DFT results

Within r²SCAN+rVV10//rev-vdW-DF2, SiH3CH3/ScSi(010) (Sc/Si-terminated, axis convention c < a < b) (remark: the same calculation in rev-vdW-DF2 missed its lab check) is found to have an adsorption energy (negative if bound) of -1.18 eV and a formation energy (against CH4(g), SiH4(g) and H2(g)) of -0.92 eV.
loss of one N atom from adsorbed CCN to the surface, forming C2* and N*, on Si-terminated Mo3Si(110) was studied in rev-vdW-DF2 (remark: not checked against measurements), where its reaction energy (each species adsorbed separately) equals -0.08 eV.
a parallel bilayer of WSe2 in AbA BcB stacking (sites lettered from the bottom, anions in capitals) was studied in rev-vdW-DF2 in Quantum ESPRESSO on VASP's geometries (remark: not checked against measurements), where its electrostatic potential step (vacuum above minus below) equals -50.8 mV.
Within LAK + Landauer transport, the asymmetric 96° grain boundary (1 -13 4)/(-1 5 5) in C49 ZrSi2 (remark: the same calculation in r2SCAN missed its lab check on pure metals' clean boundaries) is found to have a specific resistance of 3.32 fΩ m², a mean electron reflection probability (incident from the (1 -13 4) grain) of 50.5 %, a mean electron reflection probability (incident from the (-1 5 5) grain) of 55.8 % and a Landauer conductance per area of 0.1599 ×10¹⁵ S/m².
Pt3Ga (space group P4/mbm) (r2SCAN structure) was studied in r²SCAN + SOC, where its ballistic conductance per area (across the (001) plane) equals 0.360 ×10¹⁵ S/m², its ballistic conductance per area (across the (100) plane) equals 0.472 ×10¹⁵ S/m², its ballistic conductance per area (across the (110) plane) equals 0.482 ×10¹⁵ S/m², its ballistic conductance per area (across the (101) plane) equals 0.456 ×10¹⁵ S/m² and its ballistic conductance per area (across the (111) plane) equals 0.469 ×10¹⁵ S/m².
the gas-phase reaction TiCp2(OH)2 → TiCp2(OH) + OH was studied in a collision-limit estimate on r²SCAN-D4//PBE0-D3(BJ) (remark: not checked against measurements), where its log10 of an upper bound on the high-pressure rate constant in s⁻¹ (200 °C) equals -18.6, its log10 of an upper bound on the high-pressure rate constant in s⁻¹ (300 °C) equals -12.1 and its log10 of an upper bound on the high-pressure rate constant in s⁻¹ (400 °C) equals -7.5.
Si2Cl6 adsorbed on bare bixbyite-structured In2O3(111) (coverage 0.56 per nm², intact) was studied in r²SCAN+rVV10 (remark: at best metastable, as a reacted form is lower in r2SCAN+rVV10), where its net Bader charge on the adsorbate equals 0.02 e and its vacuum level shift on adsorption equals -0.41 eV.
the reaction CH3NCH2* → CH3NCH* + H* on Si-terminated TaSi2(10-12) was studied in harmonic transition-state theory on RPBE//rev-vdW-DF2, where its log10 of the forward rate constant in s⁻¹ (200 °C) equals 4.9, its log10 of the forward rate constant in s⁻¹ (300 °C) equals 6.4, its log10 of the forward rate constant in s⁻¹ (400 °C) equals 7.4, its log10 of the backward rate constant in s⁻¹ (300 °C, per site at unit coverages) equals 7.3 and its log10 of the reaction probability per collision from the gas (300 °C) equals -4.3.
Within r²SCAN, the 13 non-hydroxyl O atoms (those within 4 Å of the defect) at interstitial H (charge +1; as a hydroxyl; nearest metals Zn at 2.5 Å, Ga at 2.5 Å, Zn at 2.5 Å, Ga at 2.7 Å and Zn at 3.0 Å) in low-density amorphous InGaZnO4 (5.53 g/cm³) (remark: not checked against measurements; a learned potential made the glass; without the cell's charged background, about 0.2 eV higher per unit of positive charge) is found to have a mean initial-state O 1s binding-energy shift (relative to the same atoms without the defect) of 0.20 eV.
Within GGA-PBEsol, Sc-doped wurtzite AlN with Sc on 25% of cation sites ((0001) film at +3% biaxial strain, one quasi-random Al36Sc12N48 cell, uniform polarization reversal through the layered hexagonal structure) (remark: not checked against measurements) is found to have a switching barrier of 68.4 meV per formula unit and an energy of the reversed state relative to the start, with the dopants left in place of 2.8 meV per formula unit.
CH on Ni/Si-terminated NiSi(111) with 13.0 preadsorbed Si atoms per nm² (1.16 nm² cell) was studied in rev-vdW-DF2, where its net Bader charge on the adsorbate equals -1.84 e, its work function change on adsorption equals -0.15 eV and its highest harmonic wavenumber of the adsorbate equals 2983 cm-1.
a shorted capacitor of polar (Pca21) Hf0.5Zr0.5O2 (111) between Mo(111) electrodes (6 cation planes thick, ordered alloy, bcc Mo strained to fit the film, abrupt single-domain model, polarization counted from cubic fluorite) was studied in HSE06 band edges on the r²SCAN+rVV10 line-up (remark: this method missed its lab check; the electrode is strained by up to 7.2%), where its electron barrier (interface that the polarization points away from) equals 1.31 eV, its electron barrier (interface that the polarization points toward) equals 1.63 eV, its hole barrier (interface that the polarization points away from) equals 4.45 eV and its hole barrier (interface that the polarization points toward) equals 4.14 eV.
The reaction SiCl2(g) → SiCl2* (addition to dangling bonds; the Si atom bridges the two sites) at two neighbouring atoms of a step's edge (bare C and bare C) on otherwise H-passivated 4H-SiC(0001) surface with bilayer-high steps (2.62 nm² cell) was studied in r²SCAN+rVV10 (remark: one of the step's bonds has already formed; other bonds change too), where its zero-point correction to the adsorption energy before reaction equals 0.09 eV.
an O vacancy near the interface of a-Al2O3 on In2O3(001) in the bixbyite (Ia-3) structure (7.2 Å into the bixbyite In2O3 from interface 2, total charge 0, reaction: the O vacancy + H2 → 2 H on its cations) was studied in HISS (remark: one path at one site in one model; an end point may not be fully relaxed; not checked against measurements), where its reverse barrier equals 1.62 eV.
Within LDA, ZrO2 (polar orthorhombic, No. 29) doped with Gd and Ta on 6.25% and 6.25% of the cation sites respectively (stress-free, one quasi-random Zr28Gd2Ta2O64 cell, single domain, axis 1 the long one and 3 along the polarization as counted from fluorite) (remark: not checked against measurements) is found to have an elastic constant C44 of 84 GPa, an elastic constant C55 of 90 GPa and an elastic constant C66 of 127 GPa.
(cyclopentadienyl)tris(dimethylamido)hafnium adsorbed on a full inhibitor layer of benzotriazole (bound by benzotriazole → C6H5N3*; 2.0 per nm²), less one molecule per cell, on bare W(110) (1.48 nm² cell) was studied in transition-state theory on rev-vdW-DF2//r²SCAN+rVV10 (remark: not checked against measurements; with estimated vibrations), where its Arrhenius activation energy of molecular desorption (250 °C) equals 2.13 eV, its log10 of the rate constant of molecular desorption in s⁻¹ (150 °C) equals -1.4, its log10 of the rate constant of molecular desorption in s⁻¹ (250 °C) equals 3.5 and its log10 of the rate constant of molecular desorption in s⁻¹ (350 °C) equals 6.7.